Simulation summary

Q: What does r²SCAN+rVV10 give for the band of the antisymmetric deformation of CH3 bonded to N (2 modes per cell) at the reacting site after the step O-H* + (O)2Hf(NEtMe)2* → (O)3Hf(NEtMe)* + HNEtMe (earlier: Hf(NEtMe)4 binds at O-H and loses NEtMe as HNEtMe, then the grafted group loses NEtMe as HNEtMe to another O-H) on a-SiO2 surface at a coverage of 4.1 OH/nm² (simulation cell of 1.5 nm²) (remark: such values missed their lab check in r2SCAN+rVV10; one small patch, and a learned potential made the glass; the product may have lower forms)?
A: The harmonic wavenumber (intensity-weighted mean) is 1491 cm-1 and the harmonic wavenumber with D in place of H is 1070 cm-1.